Calculated properties

| compound | space group | theory | magnetic moment [Bohr magnetons per atom] |
|---|---|---|---|
| LiBa2OsO6 | Fm-3m | r²SCAN | 0.10 |
| Mn16SnSi15O48 | P1 | r2SCAN+U | 0.00 |
| ZnAlAsTe | R3m | r2SCAN+rVV10 | 0.00 |
| Be4Te3Se | I-42m | r2SCAN+rVV10 | 0.00 |
| Cu3Pb | Pmmn | r²SCAN | 0.00 |
| kieserite (MgSO4·H2O) | - | r2SCAN+rVV10 | 0.00 |
| AgGa5Se8 | P-42m | r2SCAN+rVV10 | 0.00 |
| Cs2Li2ZrS4 | C222 | r2SCAN+rVV10 | 0.00 |
| 4H-silicon carbide | - | r2SCAN+rVV10 | 0.00 |
| GaSnO3 | P-31m | r²SCAN | 0.00 |
| Tl24PbHg7Br40 | I-4m2 | HSEsol | 0.00 |
| CuZn2AlS4 | I-42m | HSE | 0.00 |